Computed values

With MACE-MPA-0 (machine-learned potential), we obtain for SrNb3C6 in R3m (remark: without LO-TO splitting) a maximum zone-center phonon frequency (no LO-TO splitting) of 1115 cm-1.
With PBE+D3(BJ), we obtain for MoSTe in P63mc an elastic modulus C33 of 79.38 GPa, an elastic modulus C44 of 27.53 GPa and a polycrystalline Poisson's ratio ν (Hill average) of 0.195.
With DFT-PBEsol, we obtain for Li2WO4 in Fd-3m (remark: without LO-TO splitting) a maximum zone-center phonon frequency (no LO-TO splitting) of 925 cm-1.
With DFT-PBE, we obtain for KBBF (KBe2BO3F2) ((0001) biaxial strain, ε = -1.5%) a strain energy of 4.787 meV/atom and a direction-averaged in-plane stress σip (positive for tension) of -3.925 GPa.
Calculations on TiMo in Cmmm with DFT-PBE yield a D(E) averaged from about 0.2 eV below to about 0.2 eV above EF of 1.197 states/eV per atom and a mean Fermi velocity ⟨vF⟩ of 4.425 10⁵ m/s.
Calculations on a nanosheet of WTe2 (tungsten ditelluride) (both in-plane lattice constants changed by +2%) with DFT-r2SCAN yield a strain energy of 9.827 meV/atom and a mean in-plane 2D stress (positive = tensile) of 2.109 N/m.
With DFT (LDA), we obtain for Ge2Si in I4/mmm a ρ of 5.665 g/cm3, a mean nearest-neighbour (NN) spacing of 2.704 angstrom, a cell length a of 3.209 angstrom, a lattice constant c of 9.868 angstrom and a minimum pair distance r_min around Si sites of 2.704 angstrom.
Calculations on YScAl2N4 in Pmm2 with DFT-PBE yield a formation energy of -1.33 eV/atom.